Calculated properties

* Sr6Ag3AlSn2 (space group C2): DFT-PBEsol length of lattice vector a 10.62 Å, length of lattice vector b 12.10 Å, unit-cell edge length c 6.501 Å, ρ_calc 4.842 g cm⁻³, average nearest-neighbor distance ⟨d_NN⟩ 3.044 Å, interaxial angle β in the conventional cell 113.9 degrees
* trigonal dihafnium sulfide (space group P-3m1, no. 164): DFT-r2SCAN length of lattice vector a 3.430 Å, unit-cell edge length c 5.687 Å, ρ_calc 11.15 g cm⁻³, average nearest-neighbor distance ⟨d_NN⟩ 2.592 Å, mean bond length at the Hf site for 3-fold coordination 2.592 Å; vs measured: Hf2S (P63/mmc): density = 11 g/cm³ (x-ray)
* rhombohedral ordered CdIn1.5Ga0.5O4 (space group R-3m, no. 166): DFT-r2SCAN length of lattice vector a 6.453 Å, unit-cell edge length c 15.43 Å, ρ_calc 6.867 g cm⁻³, average nearest-neighbor distance ⟨d_NN⟩ 2.097 Å
* tetragonal RuCoNiAl3 (space group P4mm, no. 99), -1% biaxial strain parallel to (001): DFT-r2SCAN length of lattice vector a 2.899 Å, unit-cell edge length c 8.573 Å, ρ_calc 6.905 g cm⁻³, average nearest-neighbor distance ⟨d_NN⟩ 2.486 Å, shortest Al–X distance (X in the first shell) 2.452 Å, longest Al bond length in the first coordination shell 2.942 Å
* orthorhombic Ag4Al3 (space group Immm, no. 71), -1% biaxial strain parallel to (001): DFT-r2SCAN length of lattice vector a 2.945 Å, length of lattice vector b 3.881 Å, unit-cell edge length c 19.80 Å, ρ_calc 7.517 g cm⁻³, average nearest-neighbor distance ⟨d_NN⟩ 2.765 Å, shortest Ag–X distance (X in the first shell) 2.735 Å
* orthorhombic MgZr3 (space group Fmmm, no. 69): DFT-r2SCAN length of lattice vector a 6.274 Å, length of lattice vector b 6.277 Å, unit-cell edge length c 9.146 Å, ρ_calc 5.495 g cm⁻³, average nearest-neighbor distance ⟨d_NN⟩ 3.137 Å, mean bond length at the Zr site for 12-fold coordination 3.170 Å
* CaMgIn (space group P4/nmm), at 2 GPa: DFT-r2SCAN length of lattice vector a 4.412 Å, unit-cell edge length c 8.183 Å, ρ_calc 3.736 g cm⁻³, average nearest-neighbor distance ⟨d_NN⟩ 3.068 Å
* MnCo2Ge (space group Fm-3m): DFT-r2SCAN length of lattice vector a 5.685 Å, ρ_calc 8.872 g cm⁻³, average nearest-neighbor distance ⟨d_NN⟩ 2.462 Å, shortest Co–X distance (X in the first shell) 2.462 Å, longest Co bond length in the first coordination shell 2.462 Å; vs measured: a = 5.743 Å (Heusler)
* In2Al2PSbAs2 (space group Pm): DFT-r2SCAN length of lattice vector a 5.954 Å, length of lattice vector b 4.222 Å, unit-cell edge length c 8.385 Å, ρ_calc 4.618 g cm⁻³, average nearest-neighbor distance ⟨d_NN⟩ 2.509 Å, interaxial angle β in the conventional cell 90.02 degrees
* clausthalite (lead monoselenide), -1.2% axial strain in the [111] direction: DFT-HSE06 length of lattice vector a 6.164 Å, ρ_calc 8.119 g cm⁻³, average nearest-neighbor distance ⟨d_NN⟩ 3.082 Å, shortest Pb–X distance (X in the first shell) 3.082 Å, longest Pb bond length in the first coordination shell 3.082 Å, avg. transverse strain ε_T 0.405 %; vs measured: unstrained PbSe (Fm-3m): a = 6.15 Å (300 K); unstrained PbSe (clausthalite, Fm-3m): density = 8.1 g/cm³ (288 K)
* trigonal LiYTe2 (space group P-3m1, no. 164): DFT-r2SCAN length of lattice vector a 4.305 Å, unit-cell edge length c 7.160 Å, ρ_calc 5.072 g cm⁻³, average nearest-neighbor distance ⟨d_NN⟩ 3.053 Å
* Ru5Ni (space group P-6m2), at 5 GPa: DFT-r2SCAN length of lattice vector a 2.675 Å, unit-cell edge length c 12.49 Å, ρ_calc 12.11 g cm⁻³, average nearest-neighbor distance ⟨d_NN⟩ 2.575 Å, shortest Ni–X distance (X in the first shell) 2.542 Å, longest Ni bond length in the first coordination shell 2.675 Å